DFT results

Q: What does DFT (PBEsol) give for the (101) surface plane of Al4CuTi5 [P4/mmm] (thickness t = 8.3 Å)?
A: The average nearest-neighbor distance is 2.687 Å, the height difference between the highest and lowest nuclei in the film is 7.507 Å and the shortest interatomic distance is 2.599 Å.

Task: estimate the DFT (PBEsol) result for the (11-20) surface plane of CN3Nb3Ti [R3m] (thickness t = 6.2 Å).
Answer: average nearest-neighbor distance 2.034 Å, height difference between the highest and lowest nuclei in the film 4.794 Å and shortest interatomic distance 1.959 Å

Task: estimate the DFT (r2SCAN) result for the (0001) surface plane of AgPt4 [R-3m] (thickness t = 11.6 Å).
Answer: average nearest-neighbor distance 2.772 Å, height difference between the highest and lowest nuclei in the film 9.408 Å and shortest interatomic distance 2.772 Å

Task: estimate the hybrid DFT (HSE06) result for the (101) surface of Sr2SbBr [I41/amd] (5.8 Å film).
Answer: average nearest-neighbor distance 3.145 Å, height difference between the highest and lowest nuclei in the film 4.359 Å and shortest interatomic distance 3.118 Å

Q: What does DFT (r2SCAN) give for the (100) surface plane of ThSi2-type uranium disilicide (thickness t = 7.7 Å)?
A: The average nearest-neighbor distance is 2.488 Å, the height difference between the highest and lowest nuclei in the film is 6.137 Å and the shortest interatomic distance is 2.255 Å.

Task: estimate the DFT (r2SCAN) result for the (100) surface plane of BaIrNiSi2 [I-4m2] (thickness t = 4.0 Å).
Answer: average nearest-neighbor distance 2.461 Å, height difference between the highest and lowest nuclei in the film 3.687 Å and shortest interatomic distance 2.186 Å

Q: What does hybrid DFT (HSE06) give for the (110) surface plane of NaCl-type barium polonide (thickness t = 10.0 Å)?
A: The average nearest-neighbor distance is 3.465 Å, the height difference between the highest and lowest nuclei in the film is 7.676 Å and the shortest interatomic distance is 3.437 Å.

Task: estimate the r2SCAN+D3(BJ) result for a sheet of InGaSe2 [P3m1] (1 layer).
Answer: average nearest-neighbor distance 2.556 Å, thickness d from the bottommost to the topmost atom 5.074 Å and unit cell dimension a 3.876 Å